Calculated properties

At the r2SCAN level, Nb incorporated on the Ta sublattice in AlTa₃ (space group Pm-3n) (1 in every 24 substituted) shows a density of states within about 0.4 eV of the Fermi energy of 1.124 states/eV per atom. At the PET-OMat-S (machine-learned potential) level, ordered TiIn₀.₈Ga₀.₂ (space group P4/mmm) shows a V/N of 18.5 Å3/atom.